Task: estimate the DFT-PBEsol result for a neutral Bi monovacancy (site 1 of 3) in tetragonal Ba2YAg3Bi4 (space group P-4m2, tetragonal) (30-atom simulation cell, with respect to the elemental phases).
Answer: defect formation enthalpy ΔH_f 1.0 eV

Task: estimate the LAK result for a neutral Sb monovacancy (next to 4 In) in monoclinic In5GaSb6 (space group P2, monoclinic) (24-atom supercell).
Answer: computed occupied-unoccupied gap 0.000 eV

Q: What does DFT-PBEsol give for SnPb3O8 (space group Pm)?
A: The V/N is 13 Å3/atom.

Task: estimate the DFT-r2SCAN result for a neutral Pd vacancy (next to 8 Pd and 4 Sc) in MgScPd6 (space group P4/mmm) (32-atom cell, from the pure elements).
Answer: defect formation enthalpy ΔH_f 1.6 eV

Task: estimate the DFT-PBEsol result for a Lu dopant on a Cd site in cubic CdO (space group Fm-3m, cubic) (1 of 16 replaced).
Answer: density of electronic states g(E) within roughly 0.4 eV on either side of the Fermi level 0.039 states/eV per atom

Q: What does r2SCAN+D3(BJ)-ATM give for As substituting for S in a sheet of YZnPS (1 in 8)?
A: The net spin magnetic moment per cell is 1 μB and the largest single-site spin moment (m_max) is 0.479 μB.

Task: estimate the DFT-r2SCAN result for a Ca dopant on a Sr site in tetragonal Sr2Pt3Ga4Sn (space group P-4m2, tetragonal) (1 of 8 replaced).
Answer: cell parameter a 4.345 Å, unit-cell edge length c 10.89 Å, average nearest-neighbor distance at the 16-coordinate dopant site 3.378 Å and change in average atomic volume -0.630 %

Task: estimate the DFT-HSE06 result for a rhombohedral Al5PSb4(11-20) slab (space group R3m, rhombohedral) (d_slab = 6.4 Å).
Answer: VBM depth below vacuum 5.5 eV

Q: What does DFT-HSE06 give for a (100)-cut slab of FePtNi (≈8-Å-thick layer with the outermost Fe substituted by Co, indices in the ordered crystal's lattice basis)?
A: The density of electronic states g(E) within roughly 0.2 eV on either side of the Fermi level is 0.269 states/eV per atom, the near-E_F spin polarization is -17.41 % and the largest single-site spin moment (m_max) is 3.516 μB.

Task: estimate the DFT-HSE06 result for a neutral Au monovacancy (site 2 of 3) in tetragonal Sr2Au4ZnGe3 (space group P-4m2, tetragonal) (30-atom supercell).
Answer: density of electronic states g(E) within roughly 0.4 eV on either side of the Fermi level 0.357 states/eV per atom

Q: What does DFT-PBEsol give for Hf2ZrMo3N6 (space group P-62m)?
A: The density of electronic states g(E) within roughly 0.4 eV on either side of the Fermi level is 0.299 states/eV per atom.

Task: estimate the PET-OMat-S (machine-learned potential) result for an orthorhombic Ru3PtNi2(100) slab (space group Pmma, orthorhombic) (d_slab = 7.4 Å).
Answer: surface energy σ 2.4 J/m2

Task: estimate the DFT-PBEsol result for a neutral F monovacancy in trigonal TlNiGaF6 (space group P312, trigonal) (27-atom supercell).
Answer: net spin magnetic moment per cell 5 μB and largest single-site spin moment (m_max) 1.667 μB

Q: What does SG4 give for La3ZnN (space group R-3c)?
A: The density of electronic states g(E) within roughly 0.4 eV on either side of the Fermi level is 0.723 states/eV per atom.

Task: estimate the r2SCAN+D3(BJ)-ATM result for an Au dopant on a Pd site (site 5 of 7) in orthorhombic Pd13Ag3 (space group Amm2, orthorhombic) (1 of 26 replaced) (remark: doubtful: it includes the strain energy of another functional's geometry).
Answer: energy of substitution -0.2 eV

Task: estimate the MS-PBEl result for monoclinic Ga5N3As2 (space group C2, monoclinic).
Answer: formation energy per atom -0.2 eV atom⁻¹